Computed values

At the PBEsol level, Ti2Nb4Ni5Ru in I4mm shows a K_0 of 205 GPa. At the PBEsol level, Li3HF2 in C2/c shows a K_0 of 59 GPa. At the MACE-MPA-0 (machine-learned potential) level, PbSn4S5 in R-3m shows a K_0 of 55 GPa. At the PBEsol level, In2AlGaSe6 in P1 shows a K_0 of 29 GPa. At the PBEsol level, WNb2C2Si in P63/mmc shows a K_0 of 256 GPa. At the PET-OMAD-S (machine-learned potential) level, copper(I) tetrathiophosphate in I-42m shows a K_0 of 93 GPa. According to SevenNet-0 (machine-learned potential), TaTiW2 in Fm-3m has a K_0 of 212 GPa. At the PET-MAD-S 1.6 (machine-learned potential) level, Ru3Al5 in Pmm2 shows a K_0 of 143 GPa. According to PBEsol, AuAgIn in F-43m has a K_0 of 88 GPa. At the BEEF-vdW level, Li2RuIn in F-43m shows a K_0 of 72 GPa. At the PBEsol level, K2LiTlI4 in P2/m shows a K_0 of 15 GPa. At the PBEsol level, Pt4Pb in I4/m shows a K_0 of 209 GPa. According to PET-OMat-S (machine-learned potential), Ta2AuMg in P4/mmm has a K_0 of 123 GPa. At the PET-OMat-S (machine-learned potential) level, Y3Ru2Ni in P4/mmm shows a K_0 of 98 GPa. Measurements on LiBr (Fm-3m) find a bulk modulus of 23.8 GPa (rocksalt, 293 K). At the LDA level, rock-salt lithium bromide shows a K_0 of 34 GPa. At the PBEsol level, PtAuAg2 in P4mm shows a K_0 of 165 GPa. According to PBEsol, Ga7As5Sb2 in I-4m2 has a K_0 of 63 GPa. According to PBEsol, Zr6CN5 in P4/mmm has a K_0 of 264 GPa. At the PBEsol level, V4FeNi in P4/mmm shows a K_0 of 214 GPa. At the PET-OMat-S (machine-learned potential) level, Cu3WAs2 in P-4m2 shows a K_0 of 130 GPa. According to PBEsol, Sr2Hf2ZrO8 in C2/m has a K_0 of 116 GPa. According to MACE-MPA-0 (machine-learned potential), Ba4GeP in P4/mmm has a K_0 of 28 GPa. At the HSE06 level, BaAl2Zn2 in I4/mmm shows a K_0 of 49 GPa. At the PBEsol level, HfZrV2Sn2 in Cmcm shows a K_0 of 136 GPa. At the SevenNet-l3i5 (machine-learned potential) level, In2GaAl3Sb6 in P31m shows a K_0 of 42 GPa. At the PET-OMat-S (machine-learned potential) level, Pt5Sn in C2/m (remark: doubtful: it relaxed to a cell whose proportions differ from the given one's by over 8%) shows a K_0 of 191 GPa. According to HSE06, MoIn4 in Im-3m has a K_0 of 79 GPa. At the EAM (force field) level, AgCu2Al in P-6m2 shows a K_0 of 105 GPa. At the MACE-MPA-0 (machine-learned potential) level, FePtNi2N in P4/mmm (remark: not the ground state) shows a K_0 of 189 GPa. At the PBEsol level, MgCd2ZnTe4 in R3m shows a K_0 of 41 GPa. At the rVV10 level, AsP7S12 in P1 shows a K_0 of 21 GPa. According to HSE12s, TaNbP2 in Pmm2 has a K_0 of 221 GPa.